{"formula": "Mo₂Zn₃O₉", "sg": "P2₁/m", "case": "Zn-site Cu (site 3 of 3), on 1 of 6 sublattice sites", "xc": "PBEsol+SOC", "total spin moment ms of the cell [μB]": 0.997, "highest spin magnetic moment among all atomic sites [μB]": 0.600, "highest atom-resolved orbital moment mL in absolute value [μB]": 0.068}
{"formula": "orthorhombic ZnSiN₂", "case": "Zn-site Cu, on 1 of 8 sublattice sites", "xc": "r2SCAN", "total spin moment ms of the cell [μB]": 1, "highest spin magnetic moment among all atomic sites [μB]": 0.563}
{"formula": "K₄H₃F", "sg": "I4/mmm", "case": "neutral K vacancy (next to 2 F and 4 H), 32-atom supercell", "xc": "PBEsol+D3(BJ)", "total spin moment ms of the cell [μB]": 0.998, "highest spin magnetic moment among all atomic sites [μB]": 0.072}
{"formula": "wolframite-type NbScO₄", "sg": "P2/c", "case": "Sc-site Na, on 1 of 4 sublattice sites", "xc": "TASK", "total spin moment ms of the cell [μB]": 2, "highest spin magnetic moment among all atomic sites [μB]": 0.724}
{"formula": "Fe-langasite Ba₃Fe₃Si₂TaO₁₄", "case": "neutral interstitial Si, 46-atom supercell", "xc": "PBEsol", "remark": "not the ground state", "total spin moment ms of the cell [μB]": 26, "highest spin magnetic moment among all atomic sites [μB]": 3.523}
{"formula": "kesterite Cu2ZnSnSe4", "sg": "I-4", "case": "Mn substituting for Sn, 1 in 4", "xc": "r2SCAN+rVV10", "remark": "doubtful: the moment doesn't fit the electron count, so bands are partly filled on this k-mesh", "total spin moment ms of the cell [μB]": 3.222, "highest spin magnetic moment among all atomic sites [μB]": 4.131}
{"formula": "YCu2O4", "sg": "I41/a", "case": "Lu substituting for Y, 1 in 4", "xc": "HSE06", "total spin moment ms of the cell [μB]": 4, "highest spin magnetic moment among all atomic sites [μB]": 0.643}
{"formula": "Sn₃Ca₉O₂", "sg": "P3̄m1", "case": "neutral Ca vacancy (14-fold site), 28-atom supercell", "xc": "r2SCAN", "total spin moment ms of the cell [μB]": 2, "highest spin magnetic moment among all atomic sites [μB]": 0.042}
{"formula": "AuCs₄HCl₂", "sg": "P2/m", "case": "Cl-site Se (site 1 of 2), on 1 of 8 sublattice sites", "xc": "r2SCAN+rVV10", "total spin moment ms of the cell [μB]": 1, "highest spin magnetic moment among all atomic sites [μB]": 0.781}
{"formula": "ZrMgSi₂O₇", "sg": "C2", "case": "neutral interstitial Cu atom, 33-atom supercell", "xc": "MS2", "total spin moment ms of the cell [μB]": 1, "highest spin magnetic moment among all atomic sites [μB]": 0.645}
{"formula": "AlYN₂", "sg": "P4̄m2", "case": "neutral Y vacancy, 32-atom supercell", "xc": "PBEsol", "total spin moment ms of the cell [μB]": 2.999, "highest spin magnetic moment among all atomic sites [μB]": 0.447}
{"formula": "ZnSr₂O₃", "sg": "Immm", "case": "O-site P (next to 1 Zn), on 1 of 15 sublattice sites", "xc": "r2SCAN", "total spin moment ms of the cell [μB]": 1, "highest spin magnetic moment among all atomic sites [μB]": 0.365}
{"formula": "MnWO4", "sg": "Cmcm", "case": "neutral Mn vacancy, 36-atom cell", "xc": "DSH", "remark": "not the ground state", "total spin moment ms of the cell [μB]": 23, "highest spin magnetic moment among all atomic sites [μB]": 4.409}
{"formula": "Al8C3N4", "sg": "R-3m", "case": "Mn substituting for Al (next to 1 C and 3 N), 1 in 24", "xc": "HSE06", "remark": "doubtful", "total spin moment ms of the cell [μB]": 3.83}
{"formula": "AlIn₃N₄", "sg": "Amm2", "case": "neutral In vacancy (site 2 of 2), 32-atom supercell", "xc": "PBEsol", "total spin moment ms of the cell [μB]": 3, "highest spin magnetic moment among all atomic sites [μB]": 0.541}
{"formula": "chalcopyrite MgSiAs2", "sg": "I-42d", "case": "Rh substituting for Mg, 1 in 16", "xc": "HSE06", "total spin moment ms of the cell [μB]": 1, "highest spin magnetic moment among all atomic sites [μB]": 0.564}
{"formula": "ZnAgCr₄S₈", "sg": "F4̄3m", "case": "Cr-site vanadium, V doping level: 12.5%", "xc": "HSE06", "total spin moment ms of the cell [μB]": 21.5, "highest spin magnetic moment among all atomic sites [μB]": 2.921}
{"formula": "GeCu2O4", "sg": "Fddd", "case": "W substituting for Cu, 1 in 8", "xc": "PBEsol", "remark": "doubtful: the moment doesn't fit the electron count, so bands are partly filled on this k-mesh", "total spin moment ms of the cell [μB]": 1.125, "highest spin magnetic moment among all atomic sites [μB]": 0.543}
{"formula": "zeta-Nb₂O₅", "case": "Nb-site Rh, on 1 of 8 sublattice sites", "xc": "r2SCAN+D3(BJ)", "total spin moment ms of the cell [μB]": 2, "highest spin magnetic moment among all atomic sites [μB]": 0.761}
{"formula": "LaKGeSe₄", "sg": "P2₁", "case": "neutral Ge antisite on the Se site (site 1 of 4), 28-atom supercell", "xc": "PBEsol+SOC", "total spin moment ms of the cell [μB]": 1.993, "highest spin magnetic moment among all atomic sites [μB]": 0.517, "highest atom-resolved orbital moment mL in absolute value [μB]": 0.009}
{"formula": "Cd4Zn4S7Te", "sg": "Pm", "case": "neutral Cd vacancy (site 4 of 4), 32-atom cell", "xc": "PBEsol", "remark": "doubtful: the moment doesn't fit the electron count, so bands are partly filled on this k-mesh", "total spin moment ms of the cell [μB]": 1.202, "highest spin magnetic moment among all atomic sites [μB]": 0.137}
{"formula": "In2Ga4PAs5", "sg": "P3m1", "case": "Pb substituting for In (next to 1 As and 3 P), 12.5% Pb", "xc": "r2SCAN+rVV10", "remark": "doubtful: the moment doesn't fit the electron count, so bands are partly filled on this k-mesh", "total spin moment ms of the cell [μB]": 0.556, "highest spin magnetic moment among all atomic sites [μB]": 0.079}
{"formula": "β-InSe", "case": "Se-site Nb, on 1 of 16 sublattice sites", "xc": "r2SCAN+rVV10", "total spin moment ms of the cell [μB]": 1, "highest spin magnetic moment among all atomic sites [μB]": 0.805}
{"formula": "MoCs₂Cl₄I₂", "sg": "I4/mmm", "case": "neutral Cl vacancy, 36-atom supercell", "xc": "r2SCAN+rVV10", "total spin moment ms of the cell [μB]": 9, "highest spin magnetic moment among all atomic sites [μB]": 1.893}